- elemental silicon, tin-vacancy complex, charge 0, spin 1, about D3d symmetry, nucleus: Sn with 6 Si at 2.86 Å, part of the defect, 2.86 Å from the atom with the most spin: HSE (remark: the ground state is unsure; the isotropic part lacks core polarization) principal ¹¹⁹Sn hyperfine value (smallest in size) 547 MHz, principal ¹¹⁹Sn hyperfine value (middle in size) 571 MHz, principal ¹¹⁹Sn hyperfine value (largest in size) 571 MHz
- alpha-quartz silicon(IV) oxide, pair made of substitutional fluorine on the oxygen site and substitutional tin on the silicon site, charge 0, spin 1/2, about C1 symmetry, nucleus: Sn with 3 O at 1.93 to 1.97 Å, part of the defect and with the most spin: HSE (remark: the isotropic part lacks core polarization) principal ¹¹⁹Sn hyperfine value (smallest in size) -15189 MHz, principal ¹¹⁹Sn hyperfine value (middle in size) -15197 MHz, principal ¹¹⁹Sn hyperfine value (largest in size) -16092 MHz
- rutile tin(IV) oxide, substitutional gallium on the tin site, charge +1, spin 1, about C2v symmetry, nucleus: Sn with 6 O at 2.05 to 2.09 Å, 4.86 Å from the atom with the most spin, mean of 4 alike: HSE (remark: the isotropic part lacks core polarization) principal ¹¹⁹Sn hyperfine value (smallest in size) 5.84 MHz, principal ¹¹⁹Sn hyperfine value (middle in size) 6.82 MHz, principal ¹¹⁹Sn hyperfine value (largest in size) 6.91 MHz